First-principles data

| formula | symmetry | theory | result |
|---|---|---|---|
| K3Po2S | P-62m | r2SCAN+rVV10 | mean Bader charge (K) 0.79 e; mean Bader charge (Po) -0.78 e; mean Bader charge (S) -0.82 e |
| orthorhombic UScPo3 | Cmcm, No. 63 | r2SCAN+rVV10 | mean Bader charge (U) 1.59 e; mean Bader charge (Sc) 1.61 e; mean Bader charge (Po) -1.06 e |
| orthorhombic RhTaO4 | Cmmm, No. 65 | r²SCAN | mean Bader charge (Rh) 1.49 e; mean Bader charge (Ta) 3.02 e; mean Bader charge (O) -1.13 e |
| tetragonal VMn2Ga5 | I4/mmm, No. 139 | r²SCAN | mean Bader charge (V) 0.84 e; mean Bader charge (Mn) 0.30 e; mean Bader charge (Ga) -0.29 e |
| hexagonal CaMg3Ni2 | P6/mmm, No. 191 | r²SCAN | mean Bader charge (Ca) 1.34 e; mean Bader charge (Mg) 1.28 e; mean Bader charge (Ni) -2.59 e |
| monoclinic Tl6OSe2 | C2/m, No. 12 | r2SCAN+rVV10 | mean Bader charge (Tl) 0.48 e; mean Bader charge (O) -1.17 e; mean Bader charge (Se) -0.86 e |
| orthorhombic sodium perchlorate (NaClO4) | Pnma, No. 62 | r²SCAN | mean Bader charge (Na) 0.93 e; mean Bader charge (Cl) 3.36 e; mean Bader charge (O) -1.07 e |
| Rb3K3NiBr8 | R-3m | r2SCAN+U+rVV10 | mean Bader charge (Rb) 0.84 e; mean Bader charge (K) 0.84 e; mean Bader charge (Ni) 1.07 e; mean Bader charge (Br) -0.76 e |
| Ba2ScTeO6 | Fm-3m | r²SCAN | mean Bader charge (Ba) 1.59 e; mean Bader charge (Sc) 2.06 e; mean Bader charge (Te) 2.77 e; mean Bader charge (O) -1.34 e |
| TaFeSi | Pnma | r²SCAN | mean Bader charge (Ta) 1.11 e; mean Bader charge (Fe) -0.13 e; mean Bader charge (Si) -0.98 e |
| Zr2AlSn3 | Amm2 | r²SCAN | mean Bader charge (Zr) 1.21 e; mean Bader charge (Al) 0.26 e; mean Bader charge (Sn) -0.90 e |
| orthorhombic CH3N5OZn | Pbcm, No. 57 | r2SCAN+rVV10 | mean Bader charge (Zn) 1.32 e; mean Bader charge (C) 1.65 e; mean Bader charge (O) -1.26 e; mean Bader charge (N) -0.66 e; mean Bader charge (H) 0.53 e |
| monoclinic C14H19NO5S | P21, No. 4 | r2SCAN+rVV10 | mean Bader charge (C) 0.18 e; mean Bader charge (H) 0.07 e; mean Bader charge (O) -1.27 e; mean Bader charge (N) -1.34 e; mean Bader charge (S) 3.77 e |
| cubic Ti3IrAl2C | Fd-3m, No. 227 | r²SCAN | mean Bader charge (Ti) 1.41 e; mean Bader charge (Ir) -4.34 e; mean Bader charge (Al) 1.15 e; mean Bader charge (C) -2.18 e |
| monoclinic lithium orthotantalate (Li3TaO4) | C2/m, No. 12 | r²SCAN | mean Bader charge (Li) 0.90 e; mean Bader charge (Ta) 2.95 e; mean Bader charge (O) -1.41 e |
| Ca2GeP2 | P21/c | r²SCAN | mean Bader charge (Ca) 1.44 e; mean Bader charge (Ge) 0.04 e; mean Bader charge (P) -1.46 e |
| Ta2VRh9 | P4/mmm | r²SCAN | mean Bader charge (Ta) 1.60 e; mean Bader charge (V) 1.29 e; mean Bader charge (Rh) -0.50 e |
| monoclinic CuRuTeO6 | C2/c, No. 15 | r2SCAN+U | mean Bader charge (Cu) 1.32 e; mean Bader charge (Ru) 1.90 e; mean Bader charge (Te) 3.33 e; mean Bader charge (O) -1.09 e |
| Bi2MgSe4 | R-3m | r2SCAN+rVV10 | mean Bader charge (Bi) 1.12 e; mean Bader charge (Mg) 1.67 e; mean Bader charge (Se) -0.98 e |
| orthorhombic LaMg4Cu2 | Cmmm, No. 65 | r²SCAN | mean Bader charge (La) 1.43 e; mean Bader charge (Mg) 0.80 e; mean Bader charge (Cu) -2.31 e |
| tetragonal La3V2N6 | I4/mmm, No. 139 | r²SCAN | mean Bader charge (La) 1.89 e; mean Bader charge (V) 1.85 e; mean Bader charge (N) -1.56 e |
| rhombohedral Ba2AgAu6Si | R-3m, No. 166 | r²SCAN | mean Bader charge (Ba) 1.41 e; mean Bader charge (Ag) -0.02 e; mean Bader charge (Au) -0.69 e; mean Bader charge (Si) 1.32 e |
| Ba4TeI4 | C2/m | r2SCAN+rVV10 | mean Bader charge (Ba) 1.28 e; mean Bader charge (Te) -1.63 e; mean Bader charge (I) -0.87 e |
| AcNpO4 | C2/c | r2SCAN+U | mean Bader charge (Ac) 2.32 e; mean Bader charge (Np) 2.69 e; mean Bader charge (O) -1.25 e |